Calculated properties

protolytic elimination of HCl from SiH2Cl2 + CH3CH(CH3)OH to form SiH2ClOCH(CH3)2 in the gas phase | transition-state theory with Eckart tunneling on PBE0-D3(BJ)//ωB97X-D3(BJ) (remark: the same calculation in ωB97M-V missed its lab check on rates) | log₁₀[k∞(100 °C)/(cm³ molec⁻¹ s⁻¹)] -18.9 | log₁₀[k∞(200 °C)/(cm³ molec⁻¹ s⁻¹)] -18.1 | log₁₀[k∞(300 °C)/(cm³ molec⁻¹ s⁻¹)] -17.6 | log₁₀[k∞(400 °C)/(cm³ molec⁻¹ s⁻¹)] -17.3
decomposition of adsorbed Ti(HI)NI2 to adsorbed TiNI2 and adsorbed HI on N/Ti-terminated TiN(100) | r2SCAN+rVV10//rev-vdW-DF2 (remark: this method puts whole depositions too far uphill; a bond is so stretched that an adsorbate may be little more than its pieces) | ΔrE for separately adsorbed species 0.09 eV
normal spinel MgAl2O4, substitutional nitrogen on the oxygen site | G0W0 from r2SCAN + r2SCAN relaxation energies (remark: the host's gap may be too narrow; not converged with the cell's size; not checked against measurements) | (-/0) charge transition level above the VBM 3.57 eV
O-site N dopant in amorphous InGaZnO (In/Ga/Zn = 1/3/2), O site, originally CN = 3 with r(O–Ga) = 1.87, 1.87, 1.88 Å | DFT-HSE06 (remark: a learned potential made the glass; not checked against measurements, and a related check on crystals missed; one site in one model) | energy of the oxygen vacancy filling reaction with half a molecule of N2 (defect charge 0 unfilled and -1 filled, Fermi level at the conduction band minimum, negative if favoured) -1.02 eV | energy of the oxygen vacancy filling reaction with half a molecule of N2 (defect charge +2 unfilled and -1 filled, Fermi level at the conduction band minimum, negative if favoured) -2.23 eV